| Compound | Symmetry | Functional | Result |
|---|---|---|---|
| Zr3CN2 | C2/m | DFT (PBEsol) | formation energy -1.64 eV/atom |
| HfSi4Ta2Zr | Pmmm | DFT (PBE) | density of states within about 0.2 eV of the Fermi level 0.443 states/eV per atom |